gaseous W(CO)2(NO), name: dicarbonyl(nitrosyl)tungsten | B2GP-PLYP-D3(BJ)//ωB97X-D3(BJ) (remark: not checked against measurements; a ground state's spin is unsure; spin-contaminated) | negative-ion vertical detachment energy 2.41 eV
gaseous CF3CH=CHF, name: (E)-1,3,3,3-tetrafluoropropene | r2SCAN-D4//ωB97X-D3(BJ) (remark: not checked against measurements; the ion is at best metastable) | negative-ion vertical detachment energy 1.05 eV
gaseous MnH(CO)2, name: dicarbonylhydridomanganese | CCSD(T)//ωB97X-D3(BJ) (remark: not checked against measurements; spin-contaminated) | negative-ion vertical detachment energy 1.79 eV
gaseous Ta(NtBu)(NH2), name: amido(tert-butylimido)tantalum | ωB97M-V//ωB97X-D3(BJ) (remark: not checked against measurements; spin-contaminated) | negative-ion vertical detachment energy 1.21 eV